{"formula": "CuRuMo2", "sg": "P4mm", "xc": "PBE", "electronic density of states near the Fermi level (within about 0.2 eV) [states/eV per atom]": 1.028, "⟨vF⟩ [10⁵ m/s]": 2.508}
{"formula": "LaAl2Ge2", "sg": "P-3m1", "xc": "PBEsol", "electronic density of states near the Fermi level (within about 0.2 eV) [states/eV per atom]": 0.366, "Drude plasma energy ħω_p averaged over directions [eV]": 4.381, "Drude plasma frequency for light polarized in the basal plane [eV]": 5.158, "free-carrier plasma energy in the c direction [eV]": 2.092, "directionally averaged resistivity–mean free path product [10⁻¹⁶ Ω m²]": 17.77, "basal-plane ρλ [10⁻¹⁶ Ω m²]": 13.20}
{"formula": "CaC2-type LaC2", "xc": "r2SCAN", "electronic density of states near the Fermi level (within about 0.2 eV) [states/eV per atom]": 0.315, "⟨vF⟩ [10⁵ m/s]": 7.709, "Drude plasma energy ħω_p averaged over directions [eV]": 5.917, "Drude plasma frequency for light polarized in the basal plane [eV]": 5.411, "free-carrier plasma energy in the c direction [eV]": 6.816, "directionally averaged resistivity–mean free path product [10⁻¹⁶ Ω m²]": 12.27}
{"formula": "Nb2RuZrN4", "sg": "P-6m2", "xc": "LDA", "electronic density of states near the Fermi level (within about 0.2 eV) [states/eV per atom]": 0.471}